{"formula": "AgNa4Cl5", "sg": "Immm", "xc": "PBE", "calculated bandgap [eV]": 2.73}
{"formula": "TaWCo6", "sg": "P-6m2, #187", "case": "uniaxial [0001] strain of -3%, laterally clamped", "xc": "PBEsol", "remark": "doubtful", "E_strained − E_unstrained [meV per atom]": 18.99}
{"formula": "Sc2Ge2S5", "sg": "P-3m1", "xc": "rev-vdW-DF2", "remark": "doubtful", "harmonic mean of the directional hole effective masses [m_e]": 0.553}
{"formula": "PdCd3", "sg": "Pm-3m", "xc": "r²SCAN+rVV10", "remark": "without LO-TO splitting", "highest Γ-point phonon frequency [cm^-1]": 160}
{"formula": "yttrium nickel borocarbide", "sg": "I4/mmm, #139", "case": "biaxial ε∥ = -1.5%, (110) plane", "xc": "MACE-MPA-0 (machine-learned potential)", "volume per atom [Å³ per atom]": 10.6}
{"formula": "SnPb3TeSe3", "sg": "Cm", "xc": "optB88-vdW", "remark": "doubtful: it includes the strain energy of another functional's geometry", "ΔHf [eV atom⁻¹]": -0.51}
{"formula": "Hf2ZrSnSe8", "case": "2D form, under an in-plane biaxial strain of -1%", "xc": "PBEsol", "WF [eV]": 5.57}
{"formula": "Al2SeS", "sg": "P-6m2, #187", "case": "biaxial ε∥ = +4.5%, (0001) plane", "xc": "r²SCAN+D4", "harmonic mean of the directional hole effective masses [m_e]": 0.509}
{"formula": "L12 trinickel aluminide", "case": "at 12 GPa", "xc": "EAM (force field)", "volume per atom [Å³ per atom]": 10.4}
{"formula": "SbBa3", "sg": "Fm-3m", "xc": "BLYP", "lowest zone-center optical phonon frequency (negative if imaginary) [cm^-1]": 44.47}
{"formula": "Nb4AlC3 MAX phase", "case": "at 8 GPa", "xc": "WC", "N(E) within ~0.4 eV of EF [states/eV per atom]": 0.284}
{"formula": "MoVS4", "sg": "P-6m2, #187", "xc": "PBEsol", "net magnetization [μ_B/atom]": 0.12}